DFT results

Sc2O, (101) film, about 12 Å thick; HISS+SOC; vacuum work function 3.16 eV
(010) La3FeAu surface (space group C2/m), 3.8 Å thick; r2SCAN; vacuum work function 2.28 eV
(001) Ti2Sn surface (space group I4/mmm), 18.0 Å thick; r2SCAN; vacuum work function 3.54 eV
(100) BaPdAlSi2 surface (space group I-4m2), 6.4 Å thick; LDA; vacuum work function 3.47 eV
(11-20) Zr3VIn2C2 surface (space group P3m1), 6.5 Å thick; PBEsol; vacuum work function 3.35 eV
CuBi (space group Pmma), two-dimensional structure, 2-layer; BEEF-vdW (remark: doubtful); vacuum work function 4.00 eV
Ca2Au3Zn6 (space group P-62m), (10-10) surface, 6.6 Å film; PBEsol; vacuum work function 3.72 eV
(110) HfTi4N5 surface (space group I4/mmm), 6.4 Å thick; PBEsol; vacuum work function 2.77 eV
(100) ScZrTi2P2 surface (space group I4mm), 5.5 Å thick; PBEsol; vacuum work function 3.58 eV
(100) Ta7Nb surface (space group I4/mmm), 11.6 Å thick; r2SCAN; vacuum work function 4.83 eV
(001) HgCd2 surface (space group I4/mmm), 17.3 Å thick; PBEsol; vacuum work function 3.79 eV
(10-10) hexagonal ScRuSi surface, 5.9 Å thick; PBEsol; vacuum work function 3.96 eV
(110) Ti2CoZn surface (space group P4/mmm), 6.3 Å thick; SOGGA; vacuum work function 4.23 eV
(100) LaAu2ZnGa surface (space group I-4m2), 8.6 Å thick; OFR2; vacuum work function 3.71 eV
(010) Co6GaAl5 surface (space group Cmmm), 12.0 Å thick; LDA; vacuum work function 5.00 eV
Hf3TiS5Se3, neutral Se vacancy (site 3 of 3) in a sheet, 36-atom cell; PBEsol (remark: doubtful); vacuum work function 5.06 eV